First-principles data

- CoNiAgAl in Pmm2: PET-OMat-S (machine-learned potential) bulk modulus 131 GPa
- Sr$_{2}$PtI in P2$_{1}$/m: GGA-PBEsol bulk modulus 34 GPa
- CdZnAl$_{4}$O$_{8}$ in R3m: Hartree-Fock bulk modulus 212 GPa
- Cd$_{5}$ZnS$_{4}$Te$_{2}$ in P3m1: PET-OMat-S (machine-learned potential) bulk modulus 46 GPa
- WRuSiGe$_{3}$ in Amm2: GGA-PBEsol bulk modulus 181 GPa
- Cs3RbPb4Br12 in Pm: MACE-MPA-0 (machine-learned potential) bulk modulus 11 GPa
- Sr$_{3}$CaRh$_{6}$Zn$_{2}$ in R3m: GGA-PBEsol bulk modulus 107 GPa
- SrCo$_{2}$In$_{2}$ in I4/mmm: GGA-PBEsol bulk modulus 85 GPa
- Mg$_{3}$CdTe$_{2}$S$_{2}$ in Cmm2: LDA bulk modulus 50 GPa
- PdCuBiO in P4/nmm: MACE-MPA-0 (machine-learned potential) bulk modulus 59 GPa
- CsRb$_{3}$Fe$_{2}$O$_{4}$ in Amm2: SevenNet-l3i5 (machine-learned potential) bulk modulus 22 GPa
- CaCo$_{2}$Si$_{2}$N in I4/mmm: MACE-MPA-0 (machine-learned potential) bulk modulus 129 GPa
- HfAu$_{4}$Zn$_{3}$ in P4/mmm: PET-OMAD-S (machine-learned potential) bulk modulus 132 GPa
- AgRhS2 in R-3m: GGA-PBEsol bulk modulus 104 GPa
- La4Mg3Ga in R-3m: GGA-PBEsol bulk modulus 41 GPa
- Y$_{6}$AlGaSe$_{4}$ in C2/m: GGA-PBEsol bulk modulus 74 GPa
- Ti$_{3}$Mo$_{2}$Pd in P4/mmm: GGA-PBEsol bulk modulus 182 GPa
- Sc$_{2}$Pd$_{2}$LiAu in Amm2: PET-MAD-S 1.6 (machine-learned potential) bulk modulus 92 GPa
- Cu$_{4}$Hg$_{2}$SiGeS$_{8}$ in Pm: SevenNet-l3i5 (machine-learned potential) bulk modulus 66 GPa
- Pd2RhAl3 in P-3m1: PET-OMAD-S (machine-learned potential) bulk modulus 167 GPa
- TiRu4Al3 in P4/mmm: PET-OMat-S (machine-learned potential) bulk modulus 200 GPa
- Cs$_{2}$HfCl$_{4}$Br$_{2}$ in I4/mmm: GGA-PBEsol bulk modulus 11 GPa
- NaTlS in P3m1: PET-OMat-S (machine-learned potential) bulk modulus 8 GPa
- NaGaPbO$_{4}$ in I$\bar{4}$: MACE-MPA-0 (machine-learned potential) bulk modulus 44 GPa